Zirconium on the magnesium site in MgZnO2 in Pmc21, #26 (ordered alloy) was studied in r2SCAN meta-GGA, where its Bader charge of the Zr atom in charge state +2 equals 2.55 e.